Calculated properties

| Crystal | Space group | Functional | Computed minimum direct band gap [eV] |
|---|---|---|---|
| diaspore (AlO(OH)) | Pnma | HSE06 | 7.74 |